Computed values

* CsGaOF₂ (space group Pbcm): r²SCAN magnetization M 0.0 μB/atom